{"formula": "Fr₂RbYBr₆", "sg": "Fm-3m", "xc": "r2SCAN+rVV10 shifted to the HSE06 gap", "refractive index n (λ → ∞)": 1.71, "high-frequency relative permittivity": 2.93, "refractive index at 589 nm": 1.74, "νd": 32, "threshold energy for direct absorption of 1 per micrometer [eV]": 5.50, "calculated absorption onset relative to the band gap [eV]": 0.23}
{"formula": "Ho₂MgSe₄ spinel", "xc": "r2SCAN+rVV10 shifted to the HSE06 gap", "remark": "4f levels left out", "refractive index n (λ → ∞)": 2.40, "high-frequency relative permittivity": 5.77, "refractive index at 589 nm": 2.57, "threshold energy for direct absorption of 1 per micrometer [eV]": 3.03, "calculated absorption onset relative to the band gap [eV]": 0.89, "threshold energy for direct absorption of 10 per micrometer [eV]": 3.46}